{"compound": "gas-phase reaction GaCl3(OMe2) → GaCl3 + Me2O", "method": "ωB97M(2)//PBE0-D3(BJ)", "remark": "this method missed its lab check", "bond dissociation enthalpy, ΔH_298 [kJ mol⁻¹]": 105.1}
{"compound": "cubic CaF2", "system": "As substitutional on F (As_F)", "method": "DD-RSH-CAM", "remark": "the host's gap may be too wide", "transition level ε(2+/0) measured from the VBM [eV]": 8.04, "transition level ε(2+/0) measured down from the CBM [eV]": 5.31, "acceptor ionization energy (0/1-) [eV]": 8.89, "transition level ε(0/1-) measured down from the CBM [eV]": 4.45, "transition level ε(1-/2-) measured from the VBM [eV]": 9.87, "transition level ε(1-/2-) measured down from the CBM [eV]": 3.47}
{"compound": "clean TiN(100)", "system": "reaction [C2H6N]* + Mo(PhEt)2 → [C2H6N]Mo(PhEt)* + PhEt (Mo(PhEt)2 = bis(ethylbenzene)molybdenum) at a full inhibitor layer of bis(dimethylamino)dimethylsilane (bound by SiMe2(NMe2)2 → SiC4H12N* + C2H6N*; 1.1 per nm²), less one molecule per cell,, lateral cell area 1.78 nm², under 10 Pa of gas", "method": "transition-state theory on optB88-vdW//r2SCAN+rVV10", "remark": "not checked against measurements; from a constrained structure, not a true saddle; its electronic state is in doubt; the true top may be higher; with estimated vibrations", "log10[k(250 °C)/s⁻¹] for the adsorbed precursor state reacting": -8.2}
{"compound": "HfO2:Ca (Pca2₁, 3.12% cation-site substitution, 1.56% of O sites vacant for charge balance)", "system": "(001) epitaxial film, 0% biaxial strain, alloy modeled by one Hf31CaO63 SQS, polarization reversal of 32 formula units along the lowest path found without constraints", "method": "r2SCAN+rVV10", "cell volume per cation at the saddle point [Å3]": 33.38, "computed band gap (at the transition state) [eV]": 4.14}